Calculated properties

- trigonal B2NSb (No. 156), (0001)-plane biaxial strain: -1%: r2SCAN meta-GGA DOS at the Fermi level 0.203 states/eV per atom
- tetragonal WReO6 (No. 123): DFT (PBEsol) DOS at the Fermi level 0.165 states/eV per atom
- rhombohedral ErZrC2 (No. 166): r2SCAN meta-GGA DOS at the Fermi level 0.455 states/eV per atom, average band velocity magnitude at EF 6.506 10⁵ m/s, degree of spin polarisation around EF -6.18 %, largest local spin magnetic moment μ_spin 2.997 μ_B
- tetragonal TiCo (No. 129): rSCAN DOS at the Fermi level 0.703 states/eV per atom, average band velocity magnitude at EF 2.779 10⁵ m/s, degree of spin polarisation around EF -34.46 %, largest local spin magnetic moment μ_spin 1.460 μ_B
- Zn2PI (P-6m2): revPBE DOS at the Fermi level 0.178 states/eV per atom, average band velocity magnitude at EF 4.274 10⁵ m/s
- trigonal Ti4Al2CO (No. 164): DFT (PBE) DOS at the Fermi level 0.412 states/eV per atom
- Nb2AlNi (Pmm2), at 8 GPa: PBE+rVV10L DOS at the Fermi level 0.947 states/eV per atom, average band velocity magnitude at EF 2.608 10⁵ m/s
- CaGa2 (R-3m): DFT (PBE) DOS at the Fermi level 0.654 states/eV per atom